Crystal & Symmetry & Method & Total magnetic moment per atom [μB per atom] \\
\hline
AgLuTeSe & P2₁2₁2₁ & r2SCAN+D4 & 0.0 \\
Tl3BrF2 & Cmcm & DFT (PBEsol) & 0.0 \\
Ag₃KSe₂ & P3̄m1 & hybrid DFT (HSE06) & 0.0 \\
WVBa₂O₆ & Fm3̄m & DFT (r2SCAN) & 0.0 \\